DFT results

Within DFT-HSE06, a Ca3ZrPd4(110) slab in P4/mmm, No. 123 (film 12.0 angstroms in thickness) is found to have a calculated band gap of 0.00 eV.
Within DFT-r2SCAN, the point defect C_N (next to 5 Sc and 1 Ti) in Sc3TiN4 in Cmmm, No. 65 (sublattice concentration 1/16) is found to have a lattice constant a of 6.279 Å, a lattice constant b of 8.845 Å, a lattice constant c of 3.131 Å, a mean distance from the doped site to its 6 nearest neighbours of 2.213 Å and a change in volume per atom of 0.742 %.
Within DFT-HSE06, an atomically thin sheet of Nb4GeSe8 in C2/m, No. 12 (layer number N = 1) is found to have a calculated band gap of 0.00 eV.
Within vdW-DF2, a B4P2AsSb(11-20) slab in R3m, No. 160 (film 8.4 angstroms in thickness) is found to have an ionization energy of 5.39 eV.